| crystal | case | method | remark | ¹¹⁵In NMR quadrupolar coupling parameter C_Q [MHz] |
|---|---|---|---|---|
| amorphous InGaZnO4 | In atom (bonded to 4 O; to 5 O without the defect; 2.74 Å from the defect) at an O vacancy (charge 0; the missing O was bonded to 2 In, 1 Ga and 1 Zn; nearest metals Ga at 1.4 Å, In at 2.0 Å, Zn at 2.5 Å, In at 2.7 Å and Zn at 3.2 Å) | HSE06 on r2SCAN geometries | such values missed their lab check, which had only other elements; a learned potential made the glass | -134 |